Within HSE06 on r²SCAN+rVV10 geometries, a bilayer of GaSe-type Ga2SSe (S-Ga-Ga-Se from the bottom) on PtSe2 in AbC AccA stacking (sites labeled bottom to top, uppercase for anions and lowercase for cations, strained to the same lattice parameter) (remark: not checked against measurements) is found to have a valence band maximum relative to the vacuum above (at Γ) of -5.744 eV, a share of the valence band maximum on layer 1 from the bottom of 100 %, a share of the valence band maximum on layer 2 from the bottom of 0.00 %, a conduction band minimum relative to the vacuum above (at 0.44 of the way from Γ to M) of -3.799 eV, a share of the conduction band minimum on layer 1 from the bottom of 96 % and a share of the conduction band minimum on layer 2 from the bottom of 4 %. Within rev-vdW-DF2, an adsorbed I atom on the Si-terminated CoSi2(111) surface precovered with 9.0 Cl atoms/nm² (surface cell area 1.12 nm²) (remark: the surface itself rearranges; the layer rearranges into a higher form than its reference, and a lower one may exist; may include a further rebuilding of the surface) is found to have a shortest bond from adsorbate I to surface Si of 2.51 Å. Sb in place of one N atom 4.8 Å below the N-terminated ε-TaN(10-11) surface was studied in rev-vdW-DF2 (remark: this method missed its lab check on pure metals), where its substitution energy (Sb taken from gaseous SbH3 minus 3/2 H2, N returned to gaseous NH3 minus 3/2 H2) equals 8.47 eV. The reaction BH3(g) + Cl* → BH2* + HCl(g) (exchange with a surface group; the two bonds swap partners) at a surface Ge atom on chlorine-covered germanium (110) surface (1.36 nm² surface cell) was studied in ωB97M-V//r²SCAN+rVV10 (remark: not checked against measurements; includes the strain of a crowded layer), where its adsorption energy before reaction (negative if bound) equals -0.19 eV and its reaction energy (from the separated reactants to the separated products) equals -0.03 eV.